| Crystal | Case | Theory | Remark | ¹⁷O NMR quadrupolar coupling parameter C_Q [MHz] | EFG asymmetry parameter η |
|---|---|---|---|---|---|
| a-InGaZnO4 (cooling rate 270 K/ps) | O atom (neighbours Zn at 1.92 Å (which has 5 O), Zn at 1.97 Å (4 O), In at 2.02 Å (5 O); 3.97 Å from the defect) at an O vacancy holding one H (charge -1; as H on metal; the missing O was bonded to 1 In, 1 Ga and 1 Zn; nearest metals Zn at 1.5 Å, Ga at 2.0 Å, In at 2.8 Å, In at 3.2 Å and Ga at 3.3 Å) | r2SCAN | such values missed their lab check; a learned potential made the glass; it may ionize in a larger cell; metals trap two of the electrons, and in HSE06 such forms are almost never as stable as charge +1; the sign means little, as η is near 1 | -2.56 | 0.89 |